Simulation summary

a-HfO2 with an OH site density of 6.7 sites/nm², tris(cyclopentadienyl)lanthanum adsorbed on a full inhibitor layer of butanethiol (bound by BuSH + OH* → C4H9S* + H2O; 3.3 per nm²), 1.19 nm² periodic slab model | rev-vdW-DF2//r2SCAN+rVV10 (remark: not checked against measurements; includes a rearrangement of the surface; one patch of a glass that a learned potential made) | adsorption energy of the intact molecule, negative when bound -0.95 eV
clean (110) facet of W, tetrakis(dimethylamido)hafnium adsorbed on a full inhibitor layer of pentanenitrile (bound by BuCN → C5H8N* + ½ H2; 2.7 per nm²), less one molecule per cell,, 1.48 nm² periodic slab model | optB88-vdW//r2SCAN+rVV10 (remark: not checked against measurements; its electronic state is in doubt) | adsorption energy of the intact molecule, negative when bound -1.19 eV
clean (0001) facet of Ru, tetrakis(ethylmethylamido)hafnium adsorbed on a full inhibitor layer of pyridine (bound by pyridine → pyridine*; 2.5 per nm²), 1.57 nm² periodic slab model | optB88-vdW//r2SCAN+rVV10 (remark: not checked against measurements) | adsorption energy of the intact molecule, negative when bound -1.15 eV
a-SiO2 with an OH site density of 4.1 sites/nm², MoCl5 adsorbed on a full inhibitor layer of (dimethylamino)dimethyl(octyl)silane (bound by SiMe2(nOct)(NMe2) + H* → SiC10H23* + C2H7N; 2.8 per nm²), 1.45 nm² periodic slab model | HSE06-D3(BJ)//r2SCAN+rVV10 (remark: not checked against measurements; one patch of a glass that a learned potential made; the slab has a lower form) | adsorption energy of the intact molecule, negative when bound -0.98 eV
bare TiN(100), MoCl5 adsorbed on a full inhibitor layer of 1,2-ethanedithiol (bound by ethanedithiol → C2H5S2* + ½ H2; 3.4 per nm²), less one molecule per cell,, 1.78 nm² cell | rev-vdW-DF2//r2SCAN+rVV10 (remark: not checked against measurements; the reference layer relaxed to a lower form) | adsorption energy of the intact molecule, negative when bound -3.18 eV